Simulation summary

non-crystalline InGaZnO₄ formed by cooling at 270 kelvin per picosecond, Ga atom (bonded to 4 O; 3.21 Å from the defect) at interstitial H (charge -1; as H on metal; nearest metals Zn at 1.7 Å, Zn at 1.7 Å, Zn at 2.4 Å, Zn at 2.5 Å and Zn at 3.0 Å) / HSE06 on r2SCAN geometries (remark: such values missed their lab check; a learned potential made the glass; usually not the lowest form at this charge) / quadrupole coupling C_Q of ⁷¹Ga 20.8 MHz